| formula | symmetry | case | functional | remark | result | expt. |
|---|---|---|---|---|---|---|
| GaBP2 | R3m | +3% biaxial strain in the (0001) plane | PET-OMAD-S+D3(BJ) (machine-learned potential) | - | atomic volume 15.9 Å³/atom | - |
| Cd2InAl3O8 | R-3m | - | r²SCAN | - | atomic volume 11.2 Å³/atom | - |
| monoclinic Cs4AuHCl2 | P2/m, No. 10 | +1.5% [010] uniaxial strain, lateral dimensions fixed | HSE06 | - | average nearest-neighbor distance 3.484 Å; shortest center-to-vertex distance in the Au coordination polyhedron 3.583 Å; maximum first-shell Au–neighbour separation r_max 3.617 Å | - |
| tetragonal SrMgZnSi2 | I-4m2, No. 119 | lattice fixed to that of SrAgZnSi2 | HSE12s | - | density of states N(E) averaged over approximately E_F ± 0.2 eV 0.133 states/eV per atom | - |
| monoclinic Mg3Zn3S2Te4 | Cm, No. 8 | - | r2SCAN+D3(BJ)+SOC | - | atomic volume 27.0 Å³/atom | - |
| trigonal Y3AuZn2 | P-3m1, No. 164 | - | PET-OMAD-S (machine-learned potential) | - | frequency of the lowest Γ-point optical mode (negative values denote imaginary frequencies) 47.89 cm^-1 | - |
| tetragonal NiGe | P4/nmm, No. 129 | (110) biaxial strain, ε_∥ = -4.5%, ε_⊥ = 0 | r²SCAN | - | frequency of the lowest Γ-point optical mode (negative values denote imaginary frequencies) 124.2 cm^-1 | - |
| trigonal ScIn2N3 | P3m1, No. 156 | - | DD-RSH-CAM | - | computed E_g^dir 1.585 eV | - |
| Sc2ZnAl | Pmma | - | PBEsol | without LO-TO splitting | highest-frequency Γ mode without LO–TO splitting 344 cm^-1 | - |
| rhombohedral ordered ZnS0.4Te0.6 | R3m, No. 160 | - | PET-OMat-S (machine-learned potential) | - | frequency of the lowest Γ-point optical mode (negative values denote imaginary frequencies) 29.91 cm^-1 | - |
| rhombohedral SrMgSSe | R3m, No. 160 | - | r²SCAN | - | frequency of the lowest Γ-point optical mode (negative values denote imaginary frequencies) 117.5 cm^-1; average ε_∞ 5.033; long-wavelength index of refraction (isotropic average) 2.244; birefringence (n_e − n_o) 0.013 | - |
| hexagonal Sc2GeSe | P6_3/mmc, No. 194 | - | r²SCAN | - | crystal density 4.753 g/cm^3; average nearest-neighbor distance 2.730 Å; a 3.864 Å; unit cell dimension c 13.05 Å; ⟨d_NN⟩ (Se site, 6-fold coordination) 2.837 Å | - |
| 4H-SiC | P63mc | - | GLLB-SC | - | computed energy band gap 3.64 eV | band gap 3.26 eV (4H, 300 K) |
| orthorhombic ordered TiPtSn0.75Si0.25 | Pmm2, No. 25 | - | WC | doubtful: it includes the strain energy of another functional's geometry | ΔH_f -0.84 eV/atom | - |
| cubic InZn | Fd-3m, No. 227 | - | PBEsol | - | computed energy band gap 0.00 eV | - |
| hexagonal ZnS | P6_3mc, No. 186 | +2% equibiaxial strain in (0001) | r²SCAN | - | strain perpendicular to the (0001) plane -1.198 % | - |
| cubic BaCoIn3 | Pm-3m, No. 221 | - | SevenNet-0 (machine-learned potential) | - | bulk modulus B 58 GPa | - |
| NbMo2 | Cmcm | at 2 GPa | HSE06 | - | frequency of the lowest Γ-point optical mode (negative values denote imaginary frequencies) 144.5 cm^-1 | - |
| hexagonal SrPt2Cu3 | P6/mmm, No. 191 | lattice fixed to that of SrPt2Au3 | r²SCAN | - | frequency of the lowest Γ-point optical mode (negative values denote imaginary frequencies) 31.36 cm^-1 | - |
| monoclinic V2Ga3 | C2/m, No. 12 | lattice fixed to that of V2Al3 | HSE06 | - | computed energy band gap 0.00 eV | - |
| rhombohedral Pb3Zn2Te5 | R3m, No. 160 | - | r2SCAN+rVV10 | - | electron effective mass 0.20 m_0 | - |
| monoclinic KAgZn3O4 | Cm, No. 8 | +1.6% equibiaxial strain in (010) | MACE-MPA-0 (machine-learned potential) | - | frequency of the lowest Γ-point optical mode (negative values denote imaginary frequencies) 39.91 cm^-1 | - |
| Cs2CaCd2S4 | C2/m | - | r²SCAN | - | a 16.05 Å; lattice parameter b 4.238 Å; unit cell dimension c 8.143 Å; crystal density 4.150 g/cm^3; average nearest-neighbor distance 2.787 Å; β angle of the conventional unit cell 107.8 degrees | - |
| orthorhombic Cu2SiSe3 | Cmc2_1, No. 36 | - | PET-OMat-S (machine-learned potential) | - | bulk modulus B 65 GPa | - |
| monoclinic ordered Ba0.5Sr0.5LuSe3 | Cm, No. 8 | - | r2SCAN+D3(BJ) | - | computed energy band gap 2.24 eV | - |
| monoclinic ordered Sn0.4Ge0.6Se0.4Te0.2S0.4 | Cm, No. 8 | - | LDA | doubtful: the gap is so narrow that the bands may be inverted | hole effective mass (harmonic mean over directions) 0.164 m_0 | - |
| trigonal Cd5MgSTe5 | P3m1, No. 156 | - | GLLB-SC | - | computed E_g^dir 1.184 eV | - |
| monoclinic ordered Al0.5Ga1.5PBi | C2, No. 5 | - | PET-MAD-S 1.6 (machine-learned potential) | - | ΔH_f -0.22 eV/atom | - |
| tetragonal In2SbSe | P4/mmm, No. 123 | - | TM | - | atomic volume 25.8 Å³/atom | - |
| hexagonal AuSe2 | P6_3/mmc, No. 194 | - | PET-OMAD-S (machine-learned potential) | - | atomic volume 23.9 Å³/atom | - |
| ScMo5 | Cmmm | - | LDA | - | density of states N(E) averaged over approximately E_F ± 0.2 eV 0.590 states/eV per atom | - |
| triclinic ZnInGaS3Te | P1, No. 1 | - | SOGGA | - | hole effective mass (harmonic mean over directions) 0.392 m_0 | - |